Relaxed structures from a DFT study of one N2 molecule on free-standing graphene with a six-atom hole (one ring)

They can include metastable forms, forms that only their symmetry keeps from distorting, and reference structures, such as a clean host or a free molecule. Many lattices were held, and may come from another functional. Learned potentials proposed many of the starting structures, and made any amorphous part.

A sheet (66 C and 2 N atoms), relaxed in r2SCAN+rVV10:
68
Lattice="14.7365 0 0 -7.3683 12.7622 0 0 0 14" pbc="T T F"
C 6.12 0.747 5.814
C 8.566 0.747 5.817
C 3.659 0.753 5.802
C 11.027 0.752 5.81
C 2.507 1.502 5.795
C 4.893 1.463 5.81
C 7.343 1.456 5.817
C 9.792 1.463 5.817
C 12.179 1.501 5.81
C 2.435 2.873 5.804
C 4.889 2.877 5.812
C 7.343 2.879 5.819
C 9.797 2.876 5.821
C 12.252 2.872 5.816
C -0.025 2.964 5.81
C -1.249 3.586 5.816
C 1.199 3.586 5.809
C 3.667 3.587 5.81
C 6.12 3.587 5.817
C 8.566 3.587 5.822
C 11.019 3.587 5.822
C -1.252 5.01 5.822
C 1.202 5.011 5.817
C 3.661 5.007 5.815
C 6.118 5.001 5.819
C 8.568 5 5.824
C 11.026 5.006 5.825
C -2.484 5.715 5.825
C -0.025 5.714 5.821
C 2.434 5.715 5.817
C 4.886 5.712 5.818
C 7.343 5.706 5.822
C 9.8 5.711 5.825
C -2.482 7.129 5.826
C -0.025 7.135 5.823
C 2.432 7.129 5.819
C 4.884 7.126 5.817
C 7.343 7.127 5.82
C 9.802 7.125 5.824
C -3.708 7.834 5.824
C -1.25 7.84 5.825
C 1.2 7.84 5.821
C 3.657 7.834 5.817
C 6.117 7.83 5.816
C 8.57 7.83 5.82
C -3.701 9.253 5.82
C -1.249 9.253 5.823
C 1.198 9.253 5.819
C 3.651 9.253 5.813
C 6.119 9.254 5.809
C 8.567 9.254 5.813
C 7.343 9.877 5.807
C -4.934 9.967 5.813
C -2.479 9.964 5.82
C -0.026 9.962 5.82
C 2.428 9.964 5.815
C 4.883 9.968 5.806
C -4.861 11.339 5.805
C 4.81 11.339 5.798
C -2.475 11.378 5.815
C -0.026 11.384 5.818
C 2.424 11.378 5.813
C -3.71 12.088 5.806
C -1.249 12.093 5.816
C 1.198 12.093 5.816
C 3.658 12.087 5.806
N 0.46 0.329 8.205
N 6.957 12.421 8.189

A sheet (66 C and 2 N atoms), relaxed in r2SCAN+rVV10:
68
Lattice="14.7365 0 0 -7.3683 12.7622 0 0 0 14" pbc="T T F"
C 3.692 0.713 6.983
C 6.156 0.708 6.986
C 8.61 0.705 6.989
C 11.081 0.704 6.991
C 4.927 1.421 6.984
C 7.379 1.415 6.987
C 9.836 1.416 6.989
C 2.536 1.454 6.982
C 12.228 1.468 6.987
C 2.456 2.825 6.982
C 4.917 2.833 6.984
C 7.373 2.837 6.986
C 9.828 2.835 6.988
C 12.271 2.839 6.986
C -0.009 2.923 6.982
C 1.218 3.539 6.982
C 3.689 3.538 6.983
C 6.147 3.543 6.985
C 8.596 3.548 6.987
C -1.229 3.554 6.984
C 11.041 3.557 6.987
C -1.233 4.977 6.984
C 1.22 4.964 6.983
C 3.679 4.954 6.984
C 6.14 4.957 6.986
C 8.593 4.963 6.987
C 11.042 4.978 6.987
C -2.465 5.685 6.986
C -0.005 5.675 6.984
C 2.451 5.663 6.984
C 4.905 5.657 6.985
C 7.365 5.669 6.987
C 9.817 5.687 6.988
C -2.464 7.098 6.987
C -0.005 7.095 6.985
C 2.447 7.076 6.985
C 4.898 7.068 6.987
C 7.358 7.087 6.989
C 9.813 7.106 6.989
C -3.695 7.809 6.989
C -1.23 7.804 6.986
C 1.223 7.796 6.986
C 3.672 7.776 6.987
C 6.125 7.77 6.99
C 8.577 7.825 6.991
C -3.692 9.226 6.989
C -1.225 9.219 6.987
C 1.227 9.213 6.987
C 3.666 9.19 6.99
C 6.111 9.18 6.995
C 8.563 9.24 6.994
C -4.931 9.948 6.991
C -2.459 9.929 6.988
C 0.001 9.924 6.987
C 2.458 9.916 6.99
C 4.895 9.882 6.995
C 7.304 9.926 7.001
C -4.843 11.323 6.987
C -2.44 11.34 6.987
C 0.017 11.345 6.988
C 2.488 11.341 6.991
C 4.944 11.288 7.001
N 7.265 11.288 7.018
N 6.143 11.936 7.018
C -3.677 12.047 6.986
C 3.721 12.035 6.994
C -1.21 12.051 6.987
C 1.248 12.052 6.989

A sheet (66 C and 2 N atoms), relaxed in r2SCAN+rVV10:
68
Lattice="14.7365 0 0 -7.3683 12.7622 0 0 0 14" pbc="T T F"
N 14.19 0.21 5.808
N -6.97 12.412 5.801
C 3.664 0.68 8.185
C 6.125 0.675 8.179
C 8.572 0.675 8.18
C 11.033 0.68 8.191
C 2.512 1.428 8.185
C 4.898 1.39 8.179
C 7.348 1.383 8.178
C 9.798 1.39 8.184
C 12.184 1.429 8.199
C 2.44 2.8 8.178
C 4.894 2.804 8.174
C 7.348 2.806 8.176
C 9.802 2.804 8.183
C 12.256 2.8 8.191
C -0.02 2.891 8.185
C -1.244 3.514 8.185
C 1.204 3.514 8.178
C 3.672 3.514 8.173
C 6.125 3.514 8.173
C 8.572 3.514 8.178
C 11.024 3.514 8.184
C -1.246 4.938 8.179
C 1.207 4.938 8.173
C 3.666 4.934 8.169
C 6.123 4.928 8.171
C 8.573 4.928 8.176
C 11.031 4.934 8.18
C -2.479 5.642 8.179
C -0.02 5.641 8.174
C 2.439 5.642 8.17
C 4.892 5.639 8.169
C 7.348 5.633 8.173
C 9.805 5.639 8.178
C -2.477 7.056 8.178
C -0.02 7.062 8.173
C 2.437 7.056 8.169
C 4.889 7.053 8.169
C 7.348 7.054 8.174
C 9.807 7.053 8.179
C -3.702 7.761 8.18
C -1.245 7.767 8.176
C 1.205 7.767 8.171
C 3.662 7.761 8.17
C 6.122 7.757 8.173
C 8.575 7.757 8.179
C -3.696 9.181 8.184
C -1.243 9.181 8.177
C 1.203 9.181 8.173
C 3.656 9.18 8.173
C 6.124 9.181 8.178
C 8.572 9.181 8.185
C 7.348 9.804 8.186
C -4.928 9.895 8.19
C -2.474 9.891 8.182
C -0.02 9.889 8.176
C 2.434 9.891 8.174
C 4.888 9.895 8.178
C -4.855 11.266 8.197
C -2.469 11.305 8.184
C -0.02 11.311 8.178
C 2.43 11.305 8.179
C 4.815 11.266 8.187
C -3.704 12.015 8.19
C -1.243 12.02 8.18
C 1.203 12.02 8.179
C 3.664 12.015 8.185
